{"compound": "bare TiN(100)", "system": "reaction [C2H5O]* + Mo(PhEt)2 → [C2H5O]Mo(PhEt)* + PhEt (Mo(PhEt)2 = bis(ethylbenzene)molybdenum) at a full inhibitor layer of ethanol (bound by EtOH → C2H5O* + ½ H2; 6.7 per nm²), 1.78 nm² cell", "method": "rev-vdW-DF2//r2SCAN+rVV10", "remark": "not checked against measurements; from a constrained structure, not a true saddle; its electronic state is in doubt", "reaction barrier from the adsorbed state [eV]": 3.68}
{"compound": "monoclinic HfO2(-111) hydroxylated to 2.3 bridged and 2.3 terminal OH groups/nm²", "system": "surface Hf atom (bonded to 6 O, and to N of the adsorbate; 1.8 Å below the adsorbate-free surface's top heavy atom) beside intact adsorbed trisilylamine, surface concentration Γ = 0.76 nm⁻²", "method": "r2SCAN ΔSCF on r2SCAN+rVV10 geometries", "remark": "its lab check passed, but had no case like this; less sure for a transition metal in a compound", "Hf 4f7/2 binding energy shift relative to the substrate peak [eV]": 0.02, "Hf 4f7/2 initial-state shift vs. the substrate line [eV]": -0.02, "final-state relaxation term in BE(Hf 4f7/2) − BE(substrate Hf 4f7/2) [eV]": 0.04}
{"compound": "surface reaction CO2* → CO* + O* on the Al-terminated γ-TiAl(110) surface", "method": "r2SCAN+rVV10//rev-vdW-DF2", "remark": "the same calculation in rev-vdW-DF2 missed its lab check; the slab's lower magnetic state isn't used", "energy barrier for the surface reaction from the adsorbed initial state [eV]": 0.08, "E_a,app (from the gas-phase reactant) [eV]": -1.17}
{"compound": "gas-phase reaction InCl2(NH2) → InCl2 + NH2", "method": "a collision-limit estimate on PBE0-D3(BJ)", "remark": "not checked against measurements", "log10 of the upper limit to the high-pressure-limit rate constant (s⁻¹) at 200 °C": -12.4, "log10 of the upper limit to the high-pressure-limit rate constant (s⁻¹) at 300 °C": -7.2, "log10 of the upper limit to the high-pressure-limit rate constant (s⁻¹) at 400 °C": -3.5}
{"compound": "single W atom on free-standing ML 1T-TiS2 with a top-bottom S vacancy pair at the shortest possible separation", "system": "saddle-point geometry for through-sheet diffusion", "method": "r2SCAN+rVV10", "remark": "the spin state depends on the k-mesh", "atomic moment of tungsten by Hirshfeld analysis [μB]": 0.07, "total magnetization [μB]": 3.99}
{"compound": "non-crystalline SiO2 with 4.1 surface OH groups per square nanometer", "system": "reaction [C4H10O2Si]H* + Ru(EtCp)2 → [C4H10O2Si]Ru(EtCp)* + EtCpH (Ru(EtCp)2 = bis(ethylcyclopentadienyl)ruthenium) at a full inhibitor layer of butyltrihydroxysilane (bound by Si(nBu)(OH)3 + H* → SiC4H11O2* + H2O; 2.8 per nm²), less one molecule per cell,, simulation cell cross-section 1.45 nm²", "method": "r2SCAN+rVV10", "remark": "not checked against measurements; an unconfirmed saddle; one patch of a glass that a learned potential made; the slab has a lower form", "ΔE‡ relative to the separated reactants [eV]": 1.04, "reaction barrier from the adsorbed state [eV]": 2.08}
{"compound": "gaseous SiH(NMe2)", "system": "name: (dimethylamido)hydridosilicon", "method": "B2GP-PLYP-D3(BJ)//ωB97X-D3(BJ)", "remark": "not checked against measurements; more diffuse functions might bind the anion more; the ion is at best metastable", "electron affinity (adiabatic) [eV]": 0.01, "anion vertical electron detachment energy (VEDE) [eV]": 0.17}
{"compound": "Ru(cyclo[CCHCHCHCH]) adsorbed on Ru(0001) precovered with 3.9 N per nm²", "system": "cell cross-section 1.02 nm^2", "method": "rev-vdW-DF2", "remark": "this method missed its lab check on clean surfaces; the layer rearranges into a higher form than its reference, and a lower one may exist; the search may have missed a lower arrangement of the layer", "formation energy referenced to solid Ru and gas-phase CH4 and H2 [eV]": 6.10}
{"compound": "C", "space_group": "Fd-3m", "system": "Sb on C's site, charge +1, no free-carrier scattering", "method": "r2SCAN + T-matrix and Boltzmann transport", "remark": "this method missed its lab check on dopants that give free carriers; rough, as it's largely extrapolated to long waves", "κ_lat(300 K) at a defect concentration of 1×10²¹ cm⁻³ [W/m·K]": 111}
{"compound": "gas-phase oxidative-addition pathway from PtCl2(CO)2 + H2 to PtH2Cl2(CO)2", "method": "PBE0-D3(BJ)//ωB97X-D3(BJ)", "remark": "the same calculation in ωB97M-V missed its lab check on transition metals' reaction enthalpies", "298 K reaction enthalpy [kJ/mol]": 85.3}
{"compound": "unpassivated Si(100) with a p(2×2) asymmetric-dimer structure compared to a-SiO2 with 4.1 OH sites per square nanometer", "system": "initial uptake of PH3 with no inhibitor, at 10 Pa precursor", "method": "transition-state theory on r2SCAN+rVV10 (no better than guessing on published processes)", "remark": "this method missed its lab check on sticking probabilities; first steps on ideal surfaces, not a film's selectivity; one patch of a glass that a learned potential made; the limits are for a further step that takes 1 s or no time; the slab has a lower form; this approach missed its lab check on selectivity; uptake on bare Si may be too low", "lower limit on log10 of the uptake rate on the bare Si surface normalized to that on SiO2 at 400 °C": 17.4, "lower limit on log10 of the uptake rate on the bare Si surface normalized to that on SiO2 at 500 °C": 14.0, "lower limit on log10 of the uptake rate on the bare Si surface normalized to that on SiO2 at 600 °C": 10.9, "upper bound on log₁₀[r_uptake(bare Si)/r_uptake(SiO2)] at T = 400 °C": 21.4, "upper bound on log₁₀[r_uptake(bare Si)/r_uptake(SiO2)] at T = 500 °C": 19.8, "upper bound on log₁₀[r_uptake(bare Si)/r_uptake(SiO2)] at T = 600 °C": 17.9}
{"compound": "the reaction MoI2* → MoI* + I* on Mo/N-terminated β-Mo2N(001)", "method": "RPBE//rev-vdW-DF2", "remark": "this method puts whole depositions too far uphill; the program warned about an electronic state", "reaction energy at infinite separation of the adsorbed species [eV]": 0.07}
{"compound": "tetragonal In", "space_group": "I4/mmm, No. 139", "system": "(101) cleavage, body-centred tetragonal structure, cut between atomic planes 2.72 Å apart", "method": "DFT-r2SCAN", "remark": "in r2SCAN the structure is unstable, or nearly so, even before it's strained", "tensile stress across the cleavage plane when rigidly opened by 1.05 Å [GPa]": 3.44, "tensile stress across the cleavage plane when rigidly opened by 1.4 Å [GPa]": 2.64, "tensile stress across the cleavage plane when rigidly opened by 1.9 Å [GPa]": 1.80, "tensile stress across the cleavage plane when rigidly opened by 2.6 Å [GPa]": 0.79, "tensile stress across the cleavage plane when rigidly opened by 3.6 Å [GPa]": 0.23}
{"compound": "low-density amorphous structure of InGaZnO4 at 4.75 grams per cubic centimetre", "system": "Zn atom (bonded to 4 O; 2.85 Å from the defect) at an O vacancy (charge 0; the missing O was bonded to 1 In, 1 Ga and 1 Zn; nearest metals In at 1.5 Å, Zn at 1.7 Å, Ga at 2.7 Å, Zn at 2.9 Å and Zn at 3.5 Å)", "method": "DFT-r2SCAN", "remark": "such values missed their lab check; a learned potential made the glass; includes a lasting rearrangement of the glass", "⁶⁷Zn quadrupolar coupling constant C_Q [MHz]": 22.5, "EFG asymmetry parameter η": 0.72}
{"compound": "Cu2O(100) with 5.6 bridging OH per nm² (a model of copper's native oxide)", "system": "reaction Mo(C6H6)2 → C12H11Mo* + H* (by C-H scission), 1.43 nm² cell, gas at 10 Pa", "method": "transition-state theory on r2SCAN+rVV10", "remark": "this method missed its lab check on sticking probabilities; a lower path may exist", "Arrhenius activation energy of the reaction from the adsorbed state at 250 °C [eV]": 1.51, "base-10 logarithm of the Arrhenius A factor for reaction from the adsorbed precursor state in s⁻¹ at 250 °C": 13.1, "log10 of the surface reaction rate constant relative to the adsorbed state, k in s⁻¹, T = 250 °C": -1.4, "lg(k_rev/s⁻¹), T = 250 °C": -2.8}
{"compound": "diamond cubic Si", "space_group": "Fd-3m", "system": "Fe on Si's site, charge -1, 1 unpaired electron, no free-carrier scattering, 1e20 defects/cm³, 300 K, relaxation-time approximation", "method": "PBEsol (partly with r2SCAN force constants) + T-matrix and Boltzmann transport", "remark": "the same calculation in r2SCAN missed its lab check on dopants that give free carriers; leaves out scattering by the defect's spin or reorientation; rough, as its electronic state depends on the k-points", "ν at 50% cumulative κ_L [THz]": 3.7, "MFP at the 50% point of the phonon thermal conductivity accumulation function [nm]": 76}
{"compound": "tetragonal MgF2", "space_group": "P42/mnm, No. 136", "system": "(101) cleavage, tetragonal rutile structure, split between adjacent fluorine planes spaced 1.00 Å apart", "method": "DFT-r2SCAN", "tensile stress across the cleavage plane when rigidly opened by 0.15 Å [GPa]": 12.5, "tensile stress across the cleavage plane when rigidly opened by 0.3 Å [GPa]": 17.2, "tensile stress across the cleavage plane when rigidly opened by 0.41 Å [GPa]": 17.9, "tensile stress across the cleavage plane when rigidly opened by 0.45 Å [GPa]": 17.8, "tensile stress across the cleavage plane when rigidly opened by 0.6 Å [GPa]": 16.5, "tensile stress across the cleavage plane when rigidly opened by 0.8 Å [GPa]": 13.7}
{"compound": "GaCl3 on clean Rh(111)", "system": "non-dissociative adsorption, θ = 1.01 nm⁻²", "method": "r2SCAN+rVV10", "remark": "at best metastable, as a reacted form is lower in r2SCAN+rVV10", "deformation energy of the surface [eV]": 0.09, "E_def(adsorbate) [eV]": 1.97, "adsorbate-slab interaction energy, excluding deformation energies [eV]": -4.84, "nonlocal correlation contribution to the adsorption energy (dispersion) [eV]": -0.56, "change in zero-point energy upon adsorption [eV]": 0.01, "highest harmonic vibrational frequency of the adsorbate [cm⁻¹]": 412}
{"compound": "dissociation of Al(CH3CH(CH2)CH3)2Cl* into Al(CH3CH(CH2)CH3)2* and Cl* on Al/Rh-terminated RhAl(110)", "method": "harmonic transition-state theory on r2SCAN+rVV10//rev-vdW-DF2", "remark": "the same calculation in rev-vdW-DF2 missed its lab check on barriers", "log10 of the reverse rate coefficient in s⁻¹ per surface site at 300 °C, for unit coverages of the reacting species": 9.5, "log₁₀ of the surface reaction probability per collision from the gas phase at 300 °C": 0.0}
{"compound": "3C-SiC", "space_group": "F-43m, No. 216", "system": "Sc_Si center, μ_i = μ_i(pure element) for every species", "method": "DFT-HSE06", "remark": "a hybrid suits this metal reservoir poorly; not checked against measurements", "E_form (E_F at midgap) [eV]": 2.63, "energetically most favorable charge state, Fermi level halfway between VBM and CBM [e]": -1, "defect formation energy at the valence band maximum (q = 0) [eV]": 3.19, "defect formation energy at the valence band maximum (q = -1) [eV]": 3.74}
{"compound": "gas-phase dissociation La(OMe)3⁺ → La(OMe)2⁺ + OCH3", "method": "ωB97M-V//ωB97X-D3(BJ)", "remark": "not checked against measurements", "fragmentation energy at 0 K [eV]": 1.10}
{"compound": "otherwise clean Si(001)-2×1, with its top layer of Ge", "system": "reaction GaCH3* → Ga* + CH3* (decomposition of an adsorbed fragment; the group's CH3 moves to a surface Ge atom that is two bonds from its site) bridging the two atoms of one dimer (Ge and Ge), 2.36 nm² cell", "method": "RPBE//r2SCAN+rVV10", "remark": "not checked against measurements; the initial surface has a lower form; the surface rearranged as it relaxed", "reaction energy [eV]": -0.77}
{"compound": "Al(CH2CHCH2)I2/NiAl(110) with mixed Al/Ni termination", "method": "rev-vdW-DF2", "remark": "a bond is so stretched that an adsorbate may be little more than its pieces; some starts fell apart, so it may be short-lived", "change in zero-point energy upon adsorption [eV]": 0.01, "net Bader charge of the adsorbate [e]": -0.02, "work function change upon adsorption at one adsorbate per 0.94 nm² [eV]": -0.42, "highest harmonic wavenumber of the adsorbate [cm⁻¹]": 3121}
{"compound": "an N vacancy near the interface of Si3N4 on the polar faces of Al0.25Ga0.75N", "system": "3.3 Å into the Al0.25Ga0.75N from interface 2, the N face, (000-1), of Al0.25Ga0.75N against Si3N4, at a site bonded to 1 Al + 3 Ga", "method": "DFT-HSE06", "remark": "one site in one model; not converged with the cell's size; this method missed its lab check", "defect transition level (+3/+1) above E_V of Al0.25Ga0.75N [eV]": 0.96, "conduction band minimum of Al0.25Ga0.75N minus the (+3/+1) charge transition level [eV]": 2.77, "Fermi level above the amorphous Si3N4 VBM at which charge states +3 and +1 have equal formation energy [eV]": 0.51, "conduction band minimum of amorphous Si3N4 minus the (+3/+1) charge transition level [eV]": 3.93}
{"compound": "amorphous InGaZnO_x (In/Ga/Zn molar ratio 3/1/2)", "system": "O atom (bonded to 2 In and 2 Zn; 3.26 Å from the defect) at an O vacancy holding one H (charge -1; as H on metal; the missing O was bonded to 2 In and 1 Ga; nearest metals In at 2.0 Å, In at 2.3 Å, Ga at 2.4 Å, Ga at 3.0 Å and Zn at 3.5 Å)", "method": "DFT-r2SCAN", "remark": "such values missed their lab check; a learned potential made the glass; metals trap two of the electrons, and in HSE06 such forms are almost never as stable as charge +1", "nuclear quadrupole coupling constant C_Q of ¹⁷O [MHz]": -3.23, "EFG asymmetry parameter η": 0.85}
{"compound": "Mo(CO)2(NO)* dissociation into Mo(CO)2* and NO* on Mo(111)", "method": "harmonic transition-state theory on RPBE//rev-vdW-DF2", "log10 of the forward rate constant in s⁻¹ at 200 °C": 10.7, "log10 of the forward rate constant in s⁻¹ at 300 °C": 11.1, "log10 of the forward rate constant in s⁻¹ at 400 °C": 11.4, "log10 of the reverse rate coefficient in s⁻¹ per surface site at 300 °C, for unit coverages of the reacting species": 12.2}
{"compound": "dissociation of adsorbed SiH4 into adsorbed SiH3 and H on the Si-terminated C54-TiSi2(111) surface precovered with 3.7 N(CH3)2/nm²", "system": "cell cross-section 1.36 nm^2", "method": "optB88-vdW//rev-vdW-DF2", "remark": "not checked against measurements; an adsorbed state may be short-lived; it may split as it lands", "reaction energy at infinite separation of the adsorbed species [eV]": -0.20}
{"compound": "aqueous conversion of [In(HS)(H2O)5]²⁺ (distorted octahedral, singlet) to [In(HS)(H2O)6]²⁺ (pentagonal bipyramidal, singlet)", "system": "balanced by liquid water; ligand, in any protonation state: sulfide", "method": "r2SCAN-D4/SMD//B3LYP-D4 with no outer waters", "remark": "not checked against measurements", "standard free energy change ΔG° at 25 °C [kJ/mol]": 14.4}
{"compound": "interstitial oxygen in amorphous indium gallium oxide (In:Ga = 2:1)", "system": "site geometry at q = 0: peroxide, O(1)–Ga 1.96, 2.23 Å, O(2)–Ga 1.96 Å, O(2)–In 2.28 Å", "method": "DFT-HSE06", "remark": "a learned potential made the glass; not checked against measurements, and a related check on crystals missed; the RPA puts such levels lower in energy; one site in one model", "(0/2−) CTL below the CBM [eV]": 0.74}
{"compound": "wurtzite AlN with 41.7% Sc on the cation sublattice", "system": "(0001) film, in-plane biaxial strain 0%, a single quasi-random Al28Sc20N48 configuration, best (lowest) unconstrained path found for reversing P in 48 f.u.", "method": "DFT-r2SCAN", "remark": "not checked against measurements", "ferroelectric switching energy barrier [meV per formula unit]": 55.3}
{"compound": "rhombohedral MoS2", "system": "Al_Mo center", "method": "r2SCAN+rVV10 with HSE06 band edges", "remark": "this method missed its lab check", "highest stable charge state [e]": 0.00}
{"compound": "one H sitting in an O vacancy of amorphous In-Zn oxide having In:Zn = 1:2", "system": "mean over 3 sites with 4 Zn around the site, Fermi level at the conduction band minimum, against ½O2 and ½H2", "method": "DFT-HSE06", "remark": "a learned potential made the glass; not checked against measurements", "energy of formation for charge state +1 [eV]": 2.66}